Calculated properties

Crystal & Symmetry & Case & Functional & V/N [Å^3/atom] \\
\hline
TiPdSi₂ & No. 123 & - & DFT (LDA) & 13.6 \\
TaMoCo₅Pt & No. 38 & - & DFT (PBEsol) & 12.0 \\
CdHgSSe & Ima2 & +1% biaxial strain in the (001) plane & DFT (r2SCAN) & 27.6 \\
AuAlSe₂ & No. 166 & - & r2SCAN+SOC & 22.9 \\